DFT results

With DFT (r2SCAN), we obtain for Tl2CuC2O6 in P21/c, #14 a separation of the two highest valence bands in the VBM spin channel of 0.09 eV.
With r2SCAN+rVV10, we obtain for InBi3Te6 in R3m, #160 a K/G of 2.98, a compressional wave velocity of 2.42 km s⁻¹, a transverse sound velocity of 1.17 km s⁻¹, a Debye velocity of 1.31 km s⁻¹, a Debye temperature θ_D of 121 K and a minimum phonon thermal conductivity of 0.25 W m-1 K-1.